Task: estimate the r2SCAN+rVV10 result for Zr5Te6(10-11) (P-3m1) deposited on CdS(110) (F-43m) (remark: this method failed a lab check: work of separation).
Answer: work of separation W_sep 0.838 J m-2